First-principles data

We ran HSE06 on nitrogen-site carbon in wurtzite GaN (remark: a charge may not be stable; not checked against measurements) and found that its 300 K emission peak width (FWHM) for capture of a CBM electron by the 0 charge state is 0.48 eV. We ran PBE0-D3(BJ)//ωB97X-D3(BJ) on the Mo⁻ + OH channel in DEA to Mo(OH) in the gas phase (remark: not checked against measurements) and found that its thermochemical threshold at 0 K is 3.12 eV.